DFT results

crystal & space group & method & result \\
\hline
Ti2Co2Pt & P4/mbm & r2SCAN & zz component of the Ti electric-field-gradient tensor in its principal axis system 2.27 ×10²¹ V/m²; EFG asymmetry (Ti) 0.07; unsigned quadrupole coupling constant (QCC) of Ti 13.6 MHz; highest ν$_{NQR}$(Ti) 2.91 MHz; zz component of the Co electric-field-gradient tensor in its principal axis system 2.12 ×10²¹ V/m²; EFG asymmetry (Co) 0.02 \\
As1 Ga1 Se5 Sr2 & Cmc2$_1$ & r2SCAN+rVV10 & zz component of the Ga electric-field-gradient tensor in its principal axis system -2.58 ×10²¹ V/m²; EFG asymmetry (Ga) 0.74; unsigned quadrupole coupling constant (QCC) of Ga 10.7 MHz; highest ν$_{NQR}$(Ga) 5.80 MHz; zz component of the As electric-field-gradient tensor in its principal axis system -8.90 ×10²¹ V/m²; EFG asymmetry (As) 0.17 \\
La3 Rh4 Sn13 & Pm$\bar{3}$n & r2SCAN & zz component of the La electric-field-gradient tensor in its principal axis system 8.84 ×10²¹ V/m²; EFG asymmetry (La) 0.00; unsigned quadrupole coupling constant (QCC) of La 44.0 MHz; highest ν$_{NQR}$(La) 9.43 MHz; zz component of the Rh electric-field-gradient tensor in its principal axis system 3.06 ×10²¹ V/m²; EFG asymmetry (Rh) 0.00 \\
Ba3 Ga2 Hf1 O8 & P$\bar{3}$m1 & r2SCAN & zz component of the Ga electric-field-gradient tensor in its principal axis system -9.66 ×10²¹ V/m²; EFG asymmetry (Ga) 0.00; unsigned quadrupole coupling constant (QCC) of Ga 39.9 MHz; highest ν$_{NQR}$(Ga) 20.0 MHz; zz component of the Hf electric-field-gradient tensor in its principal axis system -5.88 ×10²¹ V/m²; EFG asymmetry (Hf) 0.00 \\
F8 Ge1 Na2 Rb1 & P2/m & r2SCAN & zz component of the Rb electric-field-gradient tensor in its principal axis system 6.09 ×10²¹ V/m²; EFG asymmetry (Rb) 0.52; unsigned quadrupole coupling constant (QCC) of Rb 19.6 MHz; highest ν$_{NQR}$(Rb) 10.3 MHz; zz component of the Na electric-field-gradient tensor in its principal axis system 0.85 ×10²¹ V/m²; EFG asymmetry (Na) 0.61 \\
Ag2Au7Ga2 & Immm & r2SCAN & zz component of the Ag electric-field-gradient tensor in its principal axis system -2.40 ×10²¹ V/m²; EFG asymmetry (Ag) 0.11; zz component of the Ga electric-field-gradient tensor in its principal axis system -1.89 ×10²¹ V/m²; EFG asymmetry (Ga) 0.68; unsigned quadrupole coupling constant (QCC) of Ga 7.81 MHz; highest ν$_{NQR}$(Ga) 4.19 MHz \\
Fe1 Pt2 Rh5 & I4/mmm & r2SCAN & zz component of the Fe electric-field-gradient tensor in its principal axis system -0.95 ×10²¹ V/m²; EFG asymmetry (Fe) 0.00 \\
Zr4CuSnC2 & P-6m2 & r2SCAN & zz component of the C electric-field-gradient tensor in its principal axis system 0.14 ×10²¹ V/m²; EFG asymmetry (C) 0.00 \\